When Ti₂GaC MAX phase is calculated with r²SCAN, the formation energy from the elements is -0.89 eV per atom. When a nanosheet of SiSbTe₃ (space group R3̄, rhombohedral) (layer number N = 1) is calculated with optPBE-vdW, the formation energy from the elements is -0.03 eV per atom.